Relaxed structures from a DFT study of Be on Al's site next to Be on Al's site in AlN (P63mc)

They can include metastable forms, forms that only their symmetry keeps from distorting, and reference structures, such as a clean host or a free molecule. Many lattices were held, and may come from another functional. Learned potentials proposed many of the starting structures, and made any amorphous part.

A supercell with the defect (34 Al, 2 Be and 36 N atoms, charge -1, net moment 1 μB), relaxed in r2SCAN:
72
Lattice="-7.7678 -2.6908 -4.9789 7.7678 2.6908 -4.9789 4.6607 -8.0725 4.9789" pbc="T T T"
N -1.548 -0.893 -8.055
N 1.562 -0.869 -8.049
Al 0.007 -1.78 -7.464
N -1.55 -4.499 -5.562
N 1.55 -4.505 -5.563
N 4.661 -4.489 -5.561
N -3.101 -1.796 -5.585
N 0.008 -1.794 -5.561
N 3.106 -1.806 -5.565
N 4.612 0.915 -5.54
Al 1.572 -6.301 -4.966
Al 4.67 -6.288 -4.976
Al -3.106 -3.581 -4.976
Al 0.003 -3.592 -4.975
Al 3.107 -3.593 -4.975
Al -1.553 -0.9 -4.974
Al 1.57 -0.866 -4.982
Al 4.643 -0.867 -4.979
Al 6.169 1.789 -4.98
N -4.677 -6.289 -3.071
N -1.571 -6.267 -3.062
N 1.568 -6.274 -3.064
N 4.671 -6.282 -3.075
N 7.769 -6.197 -3.102
N -3.118 -3.564 -3.072
N 0.003 -3.588 -3.073
N 3.124 -3.594 -3.072
N 6.284 -3.626 -3.071
N -1.561 -0.902 -3.074
N 1.554 -0.905 -3.075
N 4.673 -0.916 -3.072
N 7.769 -0.889 -3.072
Be 7.769 -4.5 -2.892
Al -3.118 -7.183 -2.481
Al -0.001 -7.197 -2.524
Al 3.122 -7.177 -2.479
Al -4.666 -4.481 -2.486
Al -1.565 -4.469 -2.48
Al 1.561 -4.484 -2.482
Al 4.707 -4.491 -2.492
Al -0.006 -1.788 -2.483
Al 3.112 -1.796 -2.486
Al 6.236 -1.829 -2.491
Al 9.295 -1.833 -2.489
Al 4.65 0.899 -2.521
Al 6.261 -7.119 -2.447
Al -3.153 -1.739 -2.447
N -1.552 -9.866 -0.607
N 0.002 -7.171 -0.613
N 3.119 -7.174 -0.58
N 6.261 -7.155 -0.561
N -1.561 -4.477 -0.582
N 1.549 -4.482 -0.583
N 4.654 -4.484 -0.59
N 10.881 -4.485 -0.592
N -0.01 -1.788 -0.581
N 3.104 -1.794 -0.581
N 7.766 -4.593 -0.301
Al 0.003 -8.967 -0.013
Al -1.546 -6.278 0.002
Al 1.553 -6.285 0.002
Al 4.703 -6.285 0.002
Be 7.766 -6.332 0.035
Al -0.007 -3.58 0.008
Al 3.104 -3.591 0.006
Al 6.196 -3.604 0.014
Al 1.548 -0.884 0.007
N 1.486 -6.318 1.907
N 4.639 -6.28 1.905
N 7.766 -6.285 1.882
Al 3.066 -7.18 2.484
Al 6.221 -7.168 2.458

A supercell with the defect (34 Al, 2 Be and 36 N atoms, charge -1, net moment 1 μB), relaxed in HSE06:
72
Lattice="-7.7678 -2.6908 -4.9789 7.7678 2.6908 -4.9789 4.6607 -8.0725 4.9789" pbc="T T T"
N -1.549 -0.893 -8.054
N 1.562 -0.868 -8.048
Al 0.007 -1.78 -7.464
N -1.549 -4.5 -5.562
N 1.55 -4.506 -5.563
N 4.661 -4.489 -5.56
N -3.101 -1.797 -5.585
N 0.008 -1.793 -5.561
N 3.105 -1.806 -5.565
N 4.607 0.918 -5.538
Al 1.574 -6.3 -4.965
Al 4.67 -6.289 -4.977
Al -3.106 -3.58 -4.976
Al 0.003 -3.591 -4.976
Al 3.106 -3.593 -4.975
Al -1.554 -0.9 -4.974
Al 1.57 -0.865 -4.982
Al 4.642 -0.866 -4.979
Al 6.167 1.789 -4.979
N -4.677 -6.29 -3.07
N -1.571 -6.268 -3.061
N 1.568 -6.275 -3.063
N 4.672 -6.282 -3.074
N 7.769 -6.194 -3.103
N -3.118 -3.563 -3.071
N 0.003 -3.588 -3.072
N 3.125 -3.594 -3.072
N 6.287 -3.627 -3.072
N -1.561 -0.902 -3.073
N 1.554 -0.906 -3.075
N 4.674 -0.917 -3.072
N 7.77 -0.888 -3.072
Be 7.769 -4.499 -2.906
Al -3.118 -7.183 -2.481
Al -0.001 -7.2 -2.524
Al 3.123 -7.177 -2.479
Al -4.666 -4.481 -2.486
Al -1.565 -4.469 -2.48
Al 1.561 -4.485 -2.482
Al 4.708 -4.49 -2.494
Al -0.006 -1.788 -2.483
Al 3.112 -1.796 -2.486
Al 6.236 -1.829 -2.492
Al 9.295 -1.834 -2.491
Al 4.648 0.899 -2.522
Al 6.263 -7.117 -2.446
Al -3.155 -1.737 -2.446
N -1.552 -9.867 -0.607
N 0.002 -7.171 -0.613
N 3.12 -7.174 -0.579
N 6.265 -7.153 -0.559
N -1.561 -4.476 -0.581
N 1.548 -4.482 -0.582
N 4.654 -4.484 -0.591
N 10.881 -4.485 -0.592
N -0.011 -1.787 -0.58
N 3.104 -1.794 -0.581
N 7.766 -4.596 -0.295
Al 0.003 -8.968 -0.014
Al -1.547 -6.277 0.001
Al 1.554 -6.285 0.001
Al 4.705 -6.285 0.002
Be 7.766 -6.338 0.046
Al -0.008 -3.58 0.007
Al 3.104 -3.591 0.005
Al 6.194 -3.603 0.015
Al 1.548 -0.884 0.007
N 1.483 -6.32 1.906
N 4.639 -6.28 1.905
N 7.766 -6.287 1.876
Al 3.065 -7.18 2.483
Al 6.223 -7.167 2.457

A supercell with the defect (34 Al, 2 Be and 36 N atoms, charge -1, net moment 1 μB), relaxed in PBEsol:
72
Lattice="-7.7678 -2.6908 -4.9789 7.7678 2.6908 -4.9789 4.6607 -8.0725 4.9789" pbc="T T T"
N -1.548 -0.893 -8.055
N 1.562 -0.866 -8.048
Al 0.008 -1.778 -7.465
N -1.549 -4.5 -5.561
N 1.55 -4.507 -5.562
N 4.664 -4.488 -5.558
N -3.103 -1.795 -5.589
N 0.009 -1.792 -5.56
N 3.105 -1.808 -5.565
N 4.602 0.918 -5.535
Al 1.561 -6.31 -4.978
Al 4.67 -6.288 -4.977
Al -3.105 -3.581 -4.977
Al 0.004 -3.592 -4.976
Al 3.106 -3.596 -4.974
Al -1.554 -0.9 -4.975
Al 1.571 -0.865 -4.982
Al 4.642 -0.868 -4.979
Al 6.167 1.79 -4.981
N -4.678 -6.289 -3.069
N -1.572 -6.265 -3.066
N 1.569 -6.273 -3.068
N 4.672 -6.283 -3.074
N 7.769 -6.19 -3.095
N -3.118 -3.561 -3.071
N 0.003 -3.588 -3.071
N 3.125 -3.594 -3.071
N 6.29 -3.628 -3.06
N -1.562 -0.903 -3.073
N 1.555 -0.905 -3.075
N 4.674 -0.917 -3.071
N 7.77 -0.887 -3.071
Be 7.768 -4.501 -2.836
Al -3.117 -7.181 -2.481
Al -0.002 -7.191 -2.536
Al 3.121 -7.176 -2.48
Al -4.666 -4.481 -2.486
Al -1.565 -4.469 -2.481
Al 1.561 -4.485 -2.483
Al 4.707 -4.49 -2.492
Al -0.006 -1.788 -2.484
Al 3.112 -1.796 -2.486
Al 6.236 -1.828 -2.489
Al 9.295 -1.833 -2.488
Al 4.651 0.899 -2.527
Al 6.263 -7.118 -2.445
Al -3.154 -1.738 -2.445
N -1.549 -9.864 -0.611
N 0.002 -7.17 -0.622
N 3.119 -7.173 -0.578
N 6.27 -7.151 -0.556
N -1.562 -4.478 -0.579
N 1.548 -4.484 -0.58
N 4.653 -4.485 -0.59
N 10.884 -4.486 -0.593
N -0.011 -1.786 -0.58
N 3.104 -1.795 -0.58
N 7.766 -4.613 -0.321
Al 0.004 -8.96 -0.01
Al -1.541 -6.28 0.007
Al 1.548 -6.288 0.008
Al 4.704 -6.284 0
Be 7.766 -6.328 0.013
Al -0.007 -3.58 0.008
Al 3.105 -3.592 0.006
Al 6.208 -3.613 0.003
Al 1.548 -0.883 0.005
N 1.479 -6.321 1.917
N 4.637 -6.279 1.904
N 7.765 -6.282 1.868
Al 3.065 -7.18 2.484
Al 6.218 -7.166 2.452

A supercell with the defect (34 Al, 2 Be and 36 N atoms, charge -1, net moment 1 μB), relaxed in RPBE:
72
Lattice="-7.7678 -2.6908 -4.9789 7.7678 2.6908 -4.9789 4.6607 -8.0725 4.9789" pbc="T T T"
N -1.548 -0.893 -8.055
N 1.562 -0.865 -8.048
Al 0.008 -1.778 -7.465
N -1.549 -4.499 -5.561
N 1.55 -4.506 -5.562
N 4.664 -4.488 -5.558
N -3.103 -1.795 -5.588
N 0.009 -1.792 -5.56
N 3.105 -1.808 -5.564
N 4.6 0.919 -5.534
Al 1.563 -6.309 -4.98
Al 4.671 -6.289 -4.977
Al -3.105 -3.581 -4.976
Al 0.004 -3.591 -4.975
Al 3.106 -3.596 -4.975
Al -1.555 -0.9 -4.975
Al 1.571 -0.864 -4.983
Al 4.642 -0.868 -4.979
Al 6.166 1.789 -4.981
N -4.678 -6.289 -3.068
N -1.571 -6.266 -3.068
N 1.567 -6.274 -3.07
N 4.672 -6.283 -3.073
N 7.769 -6.188 -3.093
N -3.118 -3.56 -3.07
N 0.003 -3.588 -3.071
N 3.126 -3.595 -3.07
N 6.292 -3.629 -3.058
N -1.562 -0.904 -3.073
N 1.555 -0.905 -3.074
N 4.674 -0.917 -3.071
N 7.77 -0.886 -3.07
Be 7.769 -4.5 -2.842
Al -3.116 -7.181 -2.482
Al -0.002 -7.194 -2.534
Al 3.12 -7.176 -2.48
Al -4.666 -4.481 -2.486
Al -1.565 -4.469 -2.482
Al 1.561 -4.486 -2.483
Al 4.707 -4.49 -2.492
Al -0.006 -1.788 -2.483
Al 3.112 -1.797 -2.486
Al 6.236 -1.828 -2.49
Al 9.295 -1.833 -2.489
Al 4.649 0.9 -2.527
Al 6.263 -7.118 -2.444
Al -3.155 -1.738 -2.444
N -1.548 -9.864 -0.61
N 0.002 -7.17 -0.621
N 3.119 -7.172 -0.577
N 6.272 -7.15 -0.555
N -1.562 -4.478 -0.579
N 1.548 -4.485 -0.58
N 4.653 -4.485 -0.59
N 10.884 -4.487 -0.593
N -0.011 -1.786 -0.579
N 3.104 -1.795 -0.579
N 7.766 -4.611 -0.333
Al 0.004 -8.961 -0.008
Al -1.541 -6.28 0.009
Al 1.548 -6.288 0.01
Al 4.704 -6.284 0
Be 7.766 -6.331 0.017
Al -0.007 -3.58 0.008
Al 3.105 -3.592 0.006
Al 6.207 -3.612 0.001
Al 1.548 -0.883 0.006
N 1.477 -6.323 1.92
N 4.637 -6.279 1.905
N 7.765 -6.282 1.864
Al 3.065 -7.18 2.484
Al 6.219 -7.166 2.452
